Calculated properties

Within BLYP, ZrPtCu2 (P4/mmm, no. 123) is found to have a lowest zone-center optical phonon frequency (negative if imaginary) of 40.80 cm⁻¹.

Zr2NbRh (P4/mmm, no. 123) was studied in DFT-PBEsol, where its lowest zone-center optical phonon frequency (negative if imaginary) equals 118.3 cm⁻¹, its basal-plane ρe-ph at 300 K equals 33.56 μΩ-cm, its ρph(300 K) along c equals 51.48 μΩ-cm, its EPC constant λ equals 0.878 and its electron mean free path at 300 K equals 2.698 nm.

Within MACE-MPA-0 (machine-learned potential), CrNi2Ag (P4/mmm, no. 123) (at 2.5 GPa) is found to have a lowest zone-center optical phonon frequency (negative if imaginary) of 95.18 cm⁻¹.

Within MACE-MPA-0 (machine-learned potential), AlB2-type VB2 (+1.5% uniaxial strain along [0001]) is found to have a lowest zone-center optical phonon frequency (negative if imaginary) of 431.8 cm⁻¹.

Sr2Ag3In (Cm, no. 8) (at 3 GPa) was studied in DFT-PBEsol, where its lowest zone-center optical phonon frequency (negative if imaginary) equals 64.70 cm⁻¹.

InScAl3N5 (R3m) (on the lattice of InGaAl3N5) was studied in DFT (r2SCAN), where its lowest zone-center optical phonon frequency (negative if imaginary) equals 56.03 cm⁻¹, its average ε∞ equals 5.172, its isotropically averaged refractive index n(λ → ∞) equals 2.274 and its birefringence (ne − no) equals -0.037.

SrPbCu2As2 (P-3m1, no. 164) (on the lattice of SrBaCu2As2) was studied in DFT (r2SCAN), where its lowest zone-center optical phonon frequency (negative if imaginary) equals 28.72 cm⁻¹.

Within DFT (r2SCAN), Sr2CaO3 (P-3m1, no. 164) (-1% biaxial strain in the (0001) plane) is found to have a lowest zone-center optical phonon frequency (negative if imaginary) of 102.3 cm⁻¹, a mean phonon thermal conductivity κph at a temperature of 300 K of 9.601 W m⁻¹ K⁻¹, a lattice contribution to the thermal conductivity normal to the c axis at 300 K of 9.737 W m⁻¹ K⁻¹, a c-axis lattice thermal conductivity at 300 K of 9.327 W m⁻¹ K⁻¹ and an isotropic average of the lattice thermal conductivity tensor at 300 K in the absence of isotopic disorder of 9.644 W m⁻¹ K⁻¹.

Within PET-OMat-S (machine-learned potential), Ba2MgInAu4Zn4 (C2/m) is found to have a lowest zone-center optical phonon frequency (negative if imaginary) of 40.49 cm⁻¹.

Within r2SCAN+D3(BJ), Hf3Se4Te2 (C2/m, no. 12) is found to have a lowest zone-center optical phonon frequency (negative if imaginary) of 50.31 cm⁻¹.

Sr2Y2CuAgSe6 (Amm2, no. 38) was studied in DFT-PBEsol, where its lowest zone-center optical phonon frequency (negative if imaginary) equals 42.20 cm⁻¹, its average ε∞ equals 7.888 and its isotropically averaged refractive index n(λ → ∞) equals 2.808.

MnAu4 (I4/m) was studied in MACE-MPA-0 (machine-learned potential), where its lowest zone-center optical phonon frequency (negative if imaginary) equals 55.08 cm⁻¹.

Ta3Sb2 (R-3m) was studied in MACE-MPA-0 (machine-learned potential), where its lowest zone-center optical phonon frequency (negative if imaginary) equals 31.84 cm⁻¹.

HgZn3STe3 (P3m1, no. 156) (+0.8% biaxial strain in the (10-10) plane) was studied in Stillinger-Weber (force field), where its lowest zone-center optical phonon frequency (negative if imaginary) equals 35.99 cm⁻¹.

Within HISS, Ta2WO8 (Cm, no. 8) (+2.25% biaxial strain in the (001) plane) is found to have a lowest zone-center optical phonon frequency (negative if imaginary) of -348.9 cm⁻¹.

LuFCl2 (C2/c, no. 15) (at 16 GPa) was studied in DFT (r2SCAN), where its lowest zone-center optical phonon frequency (negative if imaginary) equals 102.8 cm⁻¹, its average ε∞ equals 3.665 and its isotropically averaged refractive index n(λ → ∞) equals 1.915.

Within MACE-MPA-0 (machine-learned potential), InAl3N2As2 (P3m1, no. 156) (+2.4% shear strain between [1-100] and [11-20]) is found to have a lowest zone-center optical phonon frequency (negative if imaginary) of 58.43 cm⁻¹.

SnHgSeTe (P63mc) was studied in r2SCAN+rVV10, where its lowest zone-center optical phonon frequency (negative if imaginary) equals 13.06 cm⁻¹.

CoBiS (Pmn21, no. 31) was studied in HSEsol, where its lowest zone-center optical phonon frequency (negative if imaginary) equals 93.79 cm⁻¹.

KAlGeO4 (I-4, no. 82) was studied in SOGGA11, where its lowest zone-center optical phonon frequency (negative if imaginary) equals 90.64 cm⁻¹.

Ba2CuO2F (R-3m, no. 166) (+2% biaxial strain in the (0001) plane, other dimensions held) was studied in DFT-PBEsol, where its lowest zone-center optical phonon frequency (negative if imaginary) equals 42.50 cm⁻¹, its average ε∞ equals 3.660, its isotropically averaged refractive index n(λ → ∞) equals 1.913 and its birefringence (ne − no) equals -0.134.

BaAlGeF (P4/nmm, no. 129) was studied in hybrid DFT (HSE06), where its lowest zone-center optical phonon frequency (negative if imaginary) equals 55.30 cm⁻¹.

GaAl3N3As (P3m1) was studied in r2SCAN+rVV10, where its lowest zone-center optical phonon frequency (negative if imaginary) equals 43.16 cm⁻¹.

Hf3TaC2N2 (P4/mmm, no. 123) was studied in DFT-PBEsol, where its lowest zone-center optical phonon frequency (negative if imaginary) equals 109.6 cm⁻¹, its basal-plane ρe-ph at 300 K equals 18.40 μΩ-cm, its ρph(300 K) along c equals 20.12 μΩ-cm, its EPC constant λ equals 0.685 and its electron mean free path at 300 K equals 5.385 nm.

Within PET-OMat-S (machine-learned potential), Sc2Sn (P63/mmc) is found to have a lowest zone-center optical phonon frequency (negative if imaginary) of 67.02 cm⁻¹.

W6RhNi (Pm-3, no. 200) was studied in MACE-MPA-0 (machine-learned potential), where its lowest zone-center optical phonon frequency (negative if imaginary) equals 23.39 cm⁻¹.

Within DFT-PBEsol, Sn5GeSi3C (Cm, no. 8) (-4.5% biaxial strain in the (001) plane) is found to have a lowest zone-center optical phonon frequency (negative if imaginary) of 40.57 cm⁻¹.

K2NaAuO (P4/mmm, no. 123) was studied in DFT-PBEsol, where its lowest zone-center optical phonon frequency (negative if imaginary) equals 33.14 cm⁻¹.

Within DFT-PBEsol, LaRu2B2 (Fddd) is found to have a lowest zone-center optical phonon frequency (negative if imaginary) of 78.43 cm⁻¹, an EPC constant λ of 0.457 and an electron mean free path at 300 K of 4.140 nm.

ScZr2N3 (P-3m1) was studied in PET-MAD-S 1.6 (machine-learned potential), where its lowest zone-center optical phonon frequency (negative if imaginary) equals 148.8 cm⁻¹.

HfNH (F-43m, no. 216) was studied in B1WC, where its lowest zone-center optical phonon frequency (negative if imaginary) equals 401.8 cm⁻¹.

Within DFT (LDA), SnGe3O4 (P1, no. 1) is found to have a lowest zone-center optical phonon frequency (negative if imaginary) of 93.33 cm⁻¹.